Task: estimate the r²SCAN with spin–orbit coupling result for LaPt2B (space group No. 180) (remark: The undoped crystal's own electrons and holes change the coefficient by 10 μV/K or more up to 10²¹ per cm³ at 300 K, up to 10²¹ at 600 K and up to 10²¹ at 900 K, and the second set's often at heavier doping and lower temperature too. Those values, of which some even have their sign reversed, hang on the overlap, and on giving electrons and holes the same relaxation time. r2SCAN can close a real gap. HSE06 gives these bands no gap).
Answer: intrinsic carrier density at 300 K 1.4e+21 cm⁻³, intrinsic carrier density at 600 K 1.5e+21 cm⁻³ and intrinsic carrier density at 900 K 1.6e+21 cm⁻³

Task: estimate the r²SCAN with spin–orbit coupling result for Ta4Co5As5 (space group I-4) (remark: The undoped crystal's own electrons and holes change the coefficient by 10 μV/K or more up to 10¹⁹ per cm³ at 900 K, and the second set's often at heavier doping and lower temperature too. Those values, of which some even have their sign reversed, hang on the gap, and on giving electrons and holes the same relaxation time. r2SCAN usually makes a gap too narrow. HSE06 gives these bands a gap of 1.81 eV; The holes are so heavy that they may hop rather than move in bands, which the calculation assumes).
Answer: intrinsic carrier density at 900 K 5.6e+17 cm⁻³

Task: estimate the r²SCAN with spin–orbit coupling result for SrRh2Ga2 (space group No. 70) (remark: The undoped crystal's own electrons and holes change the coefficient by 10 μV/K or more up to 10¹⁹ per cm³ at 300 K, up to 10²⁰ at 600 K and up to 10²¹ at 900 K, and the second set's often at heavier doping and lower temperature too. Those values, of which some even have their sign reversed, hang on the gap, and on giving electrons and holes the same relaxation time. HSE06 gives these bands a gap of 0.05 eV).
Answer: intrinsic carrier density at 300 K 6.5e+18 cm⁻³, intrinsic carrier density at 600 K 5.5e+19 cm⁻³ and intrinsic carrier density at 900 K 1.9e+20 cm⁻³

Q: What does r²SCAN with spin–orbit coupling give for monoclinic cobalt diantimonide (space group No. 14) (remark: The undoped crystal's own electrons and holes change the coefficient by 10 μV/K or more up to 10²⁰ per cm³ at 300 K, up to 10²⁰ at 600 K and up to 10²¹ at 900 K, and the second set's often at heavier doping and lower temperature too. Those values, of which some even have their sign reversed, hang on the overlap, and on giving electrons and holes the same relaxation time. HSE06 gives these bands no gap)?
A: The intrinsic carrier density at 300 K is 1.3e+20 cm⁻³, the intrinsic carrier density at 600 K is 2.2e+20 cm⁻³ and the intrinsic carrier density at 900 K is 3.5e+20 cm⁻³.

Task: estimate the HSE06 with spin–orbit coupling result for Nb2Ir2InSb (space group I-42d).
Answer: intrinsic carrier density at 600 K 2.8e+15 cm⁻³ and intrinsic carrier density at 900 K 1.8e+17 cm⁻³

Task: estimate the HSE06 with spin–orbit coupling result for TiRuSi (space group No. 62).
Answer: intrinsic carrier density at 300 K 1.1e+20 cm⁻³, intrinsic carrier density at 600 K 1.9e+20 cm⁻³ and intrinsic carrier density at 900 K 3.1e+20 cm⁻³

Q: What does HSE06 with spin–orbit coupling give for SrAg2GeSe2S2 (space group No. 5)?
A: The intrinsic carrier density at 600 K is 3.7e+14 cm⁻³ and the intrinsic carrier density at 900 K is 2.7e+16 cm⁻³.

Q: What does HSE06 with spin–orbit coupling give for CdIn2SiAs4 (space group No. 121)?
A: The intrinsic carrier density at 600 K is 8.3e+14 cm⁻³ and the intrinsic carrier density at 900 K is 3.9e+16 cm⁻³.

Q: What does HSE06 with spin–orbit coupling give for PtSnSe4 (space group No. 12)?
A: The intrinsic carrier density at 600 K is 3.9e+15 cm⁻³ and the intrinsic carrier density at 900 K is 2.2e+17 cm⁻³.

Task: estimate the HSE06 with spin–orbit coupling result for Ge3Si13 (space group No. 1).
Answer: intrinsic carrier density at 600 K 2.2e+15 cm⁻³ and intrinsic carrier density at 900 K 1.4e+17 cm⁻³

Task: estimate the r²SCAN with spin–orbit coupling result for BaAuTeF (space group No. 129) (remark: The undoped crystal's own electrons and holes change the coefficient by 10 μV/K or more up to 10¹⁸ per cm³ at 900 K, and the second set's often at heavier doping and lower temperature too. Those values hang on the gap, and on giving electrons and holes the same relaxation time. r2SCAN usually makes a gap too narrow. HSE06 gives these bands a gap of 1.33 eV).
Answer: intrinsic carrier density at 600 K 1.8e+16 cm⁻³ and intrinsic carrier density at 900 K 5.1e+17 cm⁻³

Task: estimate the r²SCAN with spin–orbit coupling result for BaAu2 (space group No. 191) (remark: The undoped crystal's own electrons and holes change the coefficient by 10 μV/K or more up to 10²¹ per cm³ at 300 K, up to 10²¹ at 600 K and up to 10²¹ at 900 K, and the second set's often at heavier doping and lower temperature too. Those values, of which some even have their sign reversed, hang on the overlap, and on giving electrons and holes the same relaxation time. r2SCAN can close a real gap. HSE06 gives these bands no gap).
Answer: intrinsic carrier density at 300 K 1.9e+21 cm⁻³, intrinsic carrier density at 600 K 2e+21 cm⁻³ and intrinsic carrier density at 900 K 2e+21 cm⁻³

Task: estimate the HSE06 with spin–orbit coupling result for Ag3AsO4 (space group C2/c).
Answer: intrinsic carrier density at 900 K 4.8e+16 cm⁻³

Q: What does r²SCAN with spin–orbit coupling give for Ag2MgGeS4 (space group No. 31)?
A: The intrinsic carrier density at 900 K is 5.2e+15 cm⁻³.

Task: estimate the HSE06 hybrid DFT result for SmAlGe (space group No. 109).
Answer: intrinsic carrier density at 300 K 4e+19 cm⁻³, intrinsic carrier density at 600 K 8.5e+19 cm⁻³ and intrinsic carrier density at 900 K 1.7e+20 cm⁻³

Task: estimate the r²SCAN with spin–orbit coupling result for CaSn4Se5 (space group No. 71) (remark: The undoped crystal's own electrons and holes change the coefficient by 10 μV/K or more up to 10¹⁸ per cm³ at 300 K, up to 10¹⁹ at 600 K and up to 10¹⁹ at 900 K, and the second set's often at heavier doping and lower temperature too. Those values hang on the gap, and on giving electrons and holes the same relaxation time. r2SCAN usually makes a gap too narrow. HSE06 gives these bands a gap of 0.23 eV).
Answer: intrinsic carrier density at 300 K 2.8e+17 cm⁻³, intrinsic carrier density at 600 K 3.7e+18 cm⁻³ and intrinsic carrier density at 900 K 1.4e+19 cm⁻³

Task: estimate the HSE06 with spin–orbit coupling result for marcasite-type RuSb2 (space group Pnnm).
Answer: intrinsic carrier density at 300 K 9.4e+14 cm⁻³, intrinsic carrier density at 600 K 4.5e+17 cm⁻³ and intrinsic carrier density at 900 K 5.3e+18 cm⁻³

Q: What does HSE06 with spin–orbit coupling give for AgAlSnS4 (space group No. 74)?
A: The intrinsic carrier density at 900 K is 1.8e+16 cm⁻³.

Q: What does r²SCAN with spin–orbit coupling give for Ag3TaTe2Se2 (space group Cmm2)?
A: The intrinsic carrier density at 900 K is 2.4e+16 cm⁻³.

Q: What does HSE06 hybrid DFT give for Sb8Se9S3 (space group No. 2)?
A: The intrinsic carrier density at 900 K is 2e+16 cm⁻³.

Q: What does HSE06 with spin–orbit coupling give for K4BeAs2 (space group No. 166)?
A: The intrinsic carrier density at 900 K is 9.9e+15 cm⁻³.

Task: estimate the HSE06 with spin–orbit coupling result for MgGe2Se3 (space group No. 71).
Answer: intrinsic carrier density at 600 K 6e+15 cm⁻³ and intrinsic carrier density at 900 K 2.4e+17 cm⁻³

Task: estimate the r²SCAN with spin–orbit coupling result for VP2 (vanadium diphosphide) (space group No. 12) (remark: The undoped crystal's own electrons and holes change the coefficient by 10 μV/K or more up to 10²¹ per cm³ at 300 K, up to 10²¹ at 600 K and up to 10²¹ at 900 K, and the second set's often at heavier doping and lower temperature too. Those values, of which some even have their sign reversed, hang on the overlap, and on giving electrons and holes the same relaxation time. r2SCAN can close a real gap. HSE06 gives these bands no gap).
Answer: intrinsic carrier density at 300 K 2.4e+20 cm⁻³, intrinsic carrier density at 600 K 3.6e+20 cm⁻³ and intrinsic carrier density at 900 K 5.5e+20 cm⁻³

Q: What does r²SCAN with spin–orbit coupling give for TaSe3 (tantalum triselenide) (space group No. 11) (remark: The undoped crystal's own electrons and holes change the coefficient by 10 μV/K or more up to 10²⁰ per cm³ at 300 K, up to 10²¹ at 600 K and up to 10²¹ at 900 K, and the second set's often at heavier doping and lower temperature too. Those values hang on the overlap, and on giving electrons and holes the same relaxation time. r2SCAN can close a real gap. HSE06 gives these bands no gap)?
A: The intrinsic carrier density at 300 K is 1.5e+20 cm⁻³, the intrinsic carrier density at 600 K is 2.6e+20 cm⁻³ and the intrinsic carrier density at 900 K is 3.6e+20 cm⁻³.

Q: What does r²SCAN with spin–orbit coupling give for K2NaInAs2 (space group No. 72) (remark: The undoped crystal's own electrons and holes change the coefficient by 10 μV/K or more up to 10¹⁸ per cm³ at 900 K, and the second set's often at heavier doping and lower temperature too. Those values hang on the gap, and on giving electrons and holes the same relaxation time. r2SCAN usually makes a gap too narrow. HSE06 gives these bands a gap of 1.37 eV)?
A: The intrinsic carrier density at 900 K is 4e+16 cm⁻³.

Q: What does r²SCAN with spin–orbit coupling give for Cd2P3Cl (space group C2/c)?
A: The intrinsic carrier density at 900 K is 8.3e+15 cm⁻³.

Q: What does r²SCAN with spin–orbit coupling give for PtSeS (space group P3m1) (remark: The undoped crystal's own electrons and holes change the coefficient by 10 μV/K or more up to 10¹⁸ per cm³ at 300 K, up to 10¹⁹ at 600 K and up to 10²⁰ at 900 K, and the second set's often at heavier doping and lower temperature too. Those values, of which some even have their sign reversed, hang on the gap, and on giving electrons and holes the same relaxation time. r2SCAN usually makes a gap too narrow. HSE06 gives these bands a gap of 0.58 eV)?
A: The intrinsic carrier density at 300 K is 1.5e+17 cm⁻³, the intrinsic carrier density at 600 K is 7.3e+18 cm⁻³ and the intrinsic carrier density at 900 K is 3.9e+19 cm⁻³.

Task: estimate the r²SCAN with spin–orbit coupling result for CaAuSb (space group No. 186) (remark: The undoped crystal's own electrons and holes change the coefficient by 10 μV/K or more up to 10²⁰ per cm³ at 300 K, up to 10²⁰ at 600 K and up to 10²⁰ at 900 K, and the second set's often at heavier doping and lower temperature too. Those values, of which some even have their sign reversed, hang on the overlap, and on giving electrons and holes the same relaxation time. r2SCAN can close a real gap).
Answer: intrinsic carrier density at 300 K 2.3e+19 cm⁻³, intrinsic carrier density at 600 K 3.9e+19 cm⁻³ and intrinsic carrier density at 900 K 7e+19 cm⁻³

Q: What does HSE06 with spin–orbit coupling give for Bi3ScS6 (space group P21/m)?
A: The intrinsic carrier density at 600 K is 2.6e+15 cm⁻³ and the intrinsic carrier density at 900 K is 1.7e+17 cm⁻³.

Q: What does HSE06 with spin–orbit coupling give for SnSiP3 (space group No. 62)?
A: The intrinsic carrier density at 300 K is 1.9e+21 cm⁻³, the intrinsic carrier density at 600 K is 1.9e+21 cm⁻³ and the intrinsic carrier density at 900 K is 1.9e+21 cm⁻³.

Task: estimate the r²SCAN with spin–orbit coupling result for Ba2ScTaS6 (space group No. 14) (remark: The undoped crystal's own electrons and holes change the coefficient by 10 μV/K or more up to 10¹⁹ per cm³ at 900 K, and the second set's often at heavier doping and lower temperature too. Those values, of which some even have their sign reversed, hang on the gap, and on giving electrons and holes the same relaxation time. r2SCAN usually makes a gap too narrow. HSE06 gives these bands a gap of 1.47 eV).
Answer: intrinsic carrier density at 600 K 1e+16 cm⁻³ and intrinsic carrier density at 900 K 6.3e+17 cm⁻³

Q: What does r²SCAN with spin–orbit coupling give for BaSr2Bi2 (space group P-3m1) (remark: The undoped crystal's own electrons and holes change the coefficient by 10 μV/K or more up to 10¹⁸ per cm³ at 900 K, and the second set's often at heavier doping and lower temperature too. Those values hang on the gap, and on giving electrons and holes the same relaxation time. r2SCAN usually makes a gap too narrow. HSE06 gives these bands a gap of 1.01 eV)?
A: The intrinsic carrier density at 600 K is 4.3e+15 cm⁻³ and the intrinsic carrier density at 900 K is 3.3e+17 cm⁻³.